DFT results

HLE16 gives substitutional In on the Ca site in strontium calcium oxide (SrCa2O3) (P-3m1) (sublattice concentration 1/8) a net spin moment of the cell of 1.001 μB and a largest spin moment on one atom of 0.421 μB. PBEsol+D3 gives substitutional Bi on the Te site in SrLaAgS2Te (Cmcm) (with 25% bismuth) (remark: doubtful: the k-mesh, or the interpolation on it, may be too coarse) a net spin moment of the cell of 0.197 μB and a largest spin moment on one atom of 0.091 μB.